Simulation summary

rSCAN predicts that bcc Ag (7.5 GPa) has a D(E) averaged from about 0.2 eV below to about 0.2 eV above EF of 0.263 states/eV per atom and a mean carrier speed at the Fermi energy of 14.52 10⁵ m/s.
DFT-PBEsol predicts that Cr₃NiP₄ (Cc, monoclinic) has a magnetic moment of 0.2 μ_B/atom.
DFT-HSE06 gives SrMoFeP₂ (I4̄m2, tetragonal) (120° spin spiral) (remark: doubtful) a ΔE vs. the FM-start solution of 23.98 meV per Fe atom.
DFT-r2SCAN gives TaCr2C2 (R-3m) a mass density of 9.769 g/cm³, a mean nearest-neighbour distance of 2.018 Å, a cell length a of 2.976 Å, a c of 20.54 Å and a mean Cr-site bond distance (CN = 3) of 1.969 Å.
DFT-PBEsol predicts that La₂InTe (Imma, orthorhombic) has an average volume per atom of 33 Å³/atom.
N12 gives Nb2WReS8 (Pmm2) (on the lattice of Nb2WReSe8) a calculated Eg of 0.0 eV.
DFT-PBEsol predicts that Co₂Au₃In₂Bi (Pmm2, orthorhombic) (12 GPa) has a magnetic moment of 0.2 μ_B/atom.
mBEEF gives Sn₃S₂Se₄ (P3m1, trigonal) a hole conductivity effective mass (directional harmonic mean) of 0.649 m0.